Calculated properties

DFT-LDA run on TiMo2Si6 (C222, No. 21) finished: volume per atom = 13 Å^3/atom
r2SCAN meta-GGA run on RbH8ScN4 (P4/n, No. 85) finished: conduction-band effective mass = 0.46 m_0
PET-OMat-S (machine-learned potential) run on Fe2Co3Pt (Cmmm, No. 65) finished: formation energy = 0.0 eV per atom
DFT (PBE) run on Ba3HfTi2O9 (Cmmm, No. 65), +1% strain applied along the [100] axis finished: first-shell Hf bond distance (max.) = 2.114 Å, strain averaged over the two transverse directions = -0.220 %